rev-vdW-DF2 gives the Al(C2H5)3/RhAl(110) adsorption system (Al/Rh-terminated, 3.0 PF3/nm² preadsorbed) (1.01 nm² cell) (remark: a bond is so stretched that an adsorbate may be little more than its pieces; the layer rearranges into a higher form than its reference, and a lower one may exist; an adsorbed state may be short-lived; it may split as it lands) a shortest bond from adsorbate Al to surface Rh of 2.52 Å, a shortest bond from adsorbate Al to surface Al of 3.08 Å, a shortest bond from adsorbate C to surface Rh of 2.19 Å, a longest C-C bond length within the adsorbate of 1.54 Å and a longest Al-C bond length within the adsorbate of 2.00 Å.